Calculated properties

Q: What does DFT (r2SCAN) give for CsRb2NbSe3Te [Cm, #8]?
A: The avg. distance from Rb to its 13 NNs is 4.091 Å and the avg. distance from Cs to its 13 NNs is 4.105 Å.